At the HSE06 on r2SCAN geometries level, a Ga atom (bonded to 5 O; 3.82 Å from the defect) at interstitial H (charge -1; as H on metal; nearest metals Zn at 1.6 Å, In at 1.8 Å, Zn at 3.0 Å, Ga at 3.2 Å and In at 3.3 Å) in amorphous InGaZnO4 cooled from the melt at 270 K/ps (remark: such values missed their lab check; a learned potential made the glass; usually not the lowest form at this charge; includes a lasting rearrangement of the glass) shows a C_Q (e²qQ/h) of ⁷¹Ga of -15.1 MHz.

At the LAK on r2SCAN geometries level, a Ga atom (bonded to 4 O at 1.82 to 1.89 Å) (the higher in coupling of 2 such) in amorphous In-Ga-Zn oxide (In:Ga:Zn = 2:2:1) (defect-free, quenched sample 7) (remark: such values missed their lab check; a learned potential made the glass) shows a C_Q (e²qQ/h) of ⁷¹Ga of 15.9 MHz.

At the HSE06 on r2SCAN geometries level, a Ga atom (bonded to 5 O; 3.13 Å from the defect) at an O vacancy (charge 0; the missing O was bonded to 3 Ga; nearest metals Ga at 1.5 Å, Ga at 1.7 Å, Ga at 2.3 Å, Ga at 3.1 Å and Zn at 3.1 Å) in a-InGaZnO (In:Ga:Zn = 1:4:1) (remark: such values missed their lab check; a learned potential made the glass) shows a C_Q (e²qQ/h) of ⁷¹Ga of 18.8 MHz.

At the LAK on r2SCAN geometries level, a Ga atom (bonded to 5 O; 3.72 Å from the defect) at interstitial H (charge -1; as H on metal; nearest metals Ga at 1.6 Å, Ga at 2.1 Å, Ga at 2.8 Å, Ga at 2.8 Å and Ga at 3.5 Å) in amorphous Ga2O3 (remark: such values missed their lab check; a learned potential made the glass; usually not the lowest form at this charge) shows a C_Q (e²qQ/h) of ⁷¹Ga of -8.7 MHz.

At the DFT (r2SCAN) level, a Ga atom (neighbours O at 1.84, 1.85 and 1.85 Å; H at 1.61 Å; nearest metal Ga at 3.02 Å; 1.61 Å from the defect) at an O vacancy holding two H (charge 0; as two H on metals; the missing O was bonded to 2 In and 1 Ga; nearest metals Ga at 1.9 Å, In at 2.1 Å, In at 2.2 Å, Ga at 3.6 Å and In at 3.7 Å) in amorphous indium gallium oxide with an atomic In:Ga ratio of 1:1 (remark: such values missed their lab check; a learned potential made the glass) shows a C_Q (e²qQ/h) of ⁷¹Ga of 12.5 MHz and an EFG tensor asymmetry of 0.46.

At the DFT (r2SCAN) level, a Ga atom (bonded to 4 O; 2.84 Å from the defect) at an O vacancy holding two H (charge +2; as one H on metal and a hydroxyl; the missing O was bonded to 1 In and 2 Ga; nearest metals In at 1.8 Å, Ga at 1.8 Å, Ga at 2.7 Å, Ga at 2.9 Å and Ga at 3.5 Å) in amorphous indium gallium oxide with an atomic In:Ga ratio of 3:1 (remark: such values missed their lab check; a learned potential made the glass) shows a C_Q (e²qQ/h) of ⁷¹Ga of 11.7 MHz and an EFG tensor asymmetry of 0.32.

At the LAK on r2SCAN geometries level, a Ga atom (bonded to 4 O at 1.82 to 1.88 Å) (the lower in coupling of 2 such) in amorphous In-Ga-Zn oxide (In:Ga:Zn = 1:1:4) (defect-free, quenched sample 4) (remark: such values missed their lab check; a learned potential made the glass) shows a C_Q (e²qQ/h) of ⁷¹Ga of 8.8 MHz.

At the HSE06 on r2SCAN geometries level, a Ga atom (bonded to 4 O; 2.48 Å from the defect) at interstitial H (charge -1; as a hydroxyl; nearest metals Zn at 2.4 Å, Zn at 2.4 Å, Ga at 2.5 Å, Zn at 2.6 Å and Ga at 2.8 Å) in amorphous In-Ga-Zn oxide (In:Ga:Zn = 4:2:3) (remark: such values missed their lab check; a learned potential made the glass; it may ionize in a larger cell; metals trap two of the electrons, and in HSE06 such forms are almost never as stable as charge +1) shows a C_Q (e²qQ/h) of ⁷¹Ga of -15.4 MHz.